Computed values

hexagonal La2Rh3Ge (lanthanum rhodium germanide) (P63/mmc) by HSE -> calculated band gap E_g 0.00 eV